First-principles data

HISS gives the point defect Rh$_{Ga}$ in zinc-blende gallium phosphide (space group F-43m, no. 216) (total spin moment of 0 μB in the +2 charge state and 1 μB in the +1 charge state) (remark: such barriers missed their lab check, and real ones can be far lower) a hole capture barrier E$_b$ (classical, CCD, initial charge state q = +1) of 0.03 eV and a non-radiative hole-capture barrier by Marcus theory, starting from charge state +1 of 0.03 eV.
DD-r2SCAN gives a F$_{C}$-V$_{C}$ pair in 4H-silicon carbide (hexagonal and quasi-cubic C sites, net spin 1 μB at charge +2 and 0 μB at charge +1, metastable configuration at charge +2) (remark: it has rearranged away from the named sites; from an extrapolated curve; such barriers missed their lab check, and real ones can be far lower) a hole capture barrier E$_b$ (classical, CCD, initial charge state q = +1) of 0.03 eV.
HSE06 gives the point defect O$_{i}$ in ordered Hf$_{0.5}$Zr$_{0.5}$O$_2$ (space group Pc, no. 7) (total spin moment of 1 μB in the +1 charge state and 0 μB in the 0 charge state) (remark: one charge is never the lowest (negative U); the carrier changes its orbital on the way; the host also self-traps holes; from an extrapolated curve; such barriers missed their lab check, and real ones can be far lower) a hole capture barrier E$_b$ (classical, CCD, initial charge state q = 0) of 0.02 eV.
DD-r2SCAN gives Nb on Hf's site next to Si on Hf's site in monoclinic HfO2 (space group P21/c) (net spin 2 μB at charge -1 and 1 μB at charge -2, in a metastable form at charge -2) (remark: from an extrapolated curve; such barriers missed their lab check, and real ones can be far lower) an E$_b$,n (classical, CC diagram, q = -1 before capture) of 0.02 eV and a Marcus electron-capture barrier, q = -1 of 0.03 eV.
DD-r2SCAN gives the point defect Ru$_{Zn}$ in wurtzite zinc oxide (space group P6$_3$mc, no. 186) (total spin moment of 5 μB in the +1 charge state and 4 μB in the 0 charge state) (remark: such barriers missed their lab check, and real ones can be far lower) an E$_b$,n (classical, CC diagram, q = +1 before capture) of 0.01 eV, a Marcus electron-capture barrier, q = +1 of 0.01 eV, a hole capture barrier E$_b$ (classical, CCD, initial charge state q = 0) of 1.07 eV and a non-radiative hole-capture barrier by Marcus theory, starting from charge state 0 of 0.98 eV.
HISS predicts that interstitial N in monoclinic ZrO2 (space group P21/c) (net spin 0 μB at charge +3 and 1 μB at charge +2) (remark: the host also self-traps holes; such barriers missed their lab check, and real ones can be far lower) has a hole capture barrier E$_b$ (classical, CCD, initial charge state q = +2) of 0.00 eV and a non-radiative hole-capture barrier by Marcus theory, starting from charge state +2 of 0.00 eV.
HISS predicts that a Ge$_{Si}$-Ge$_{Si}$ pair in beta-silicon nitride (space group P6$_3$/m, no. 176) (total magnetic moment 1 μB for q = -1 and 0 μB for q = -2, metastable configuration at q = -1) (remark: it has rearranged away from the named sites; one charge is never the lowest (negative U); from an extrapolated curve; such barriers missed their lab check, and real ones can be far lower) has a hole capture barrier E$_b$ (classical, CCD, initial charge state q = -2) of 1.82 eV.
r2SCAN gives a Zr$_{Ga}$-V$_{Ga}$ pair in β-gallium oxide (Ga sites: CN = 4 to O, d$_{avg}$ = 1.84 Å, and CN = 4 to O, d$_{avg}$ = 1.84 Å, M = 2 μB (q = +2), 1 μB (q = +1)) (remark: the same atoms are lower as another defect; one charge is never the lowest (negative U); the spin is unsure; the pair isn't bound at some charges; one vibration describes it poorly; from an extrapolated curve; such barriers missed their lab check, and real ones can be far lower) an E$_b$,n (classical, CC diagram, q = +2 before capture) of 0.05 eV and a Marcus electron-capture barrier, q = +2 of 0.15 eV.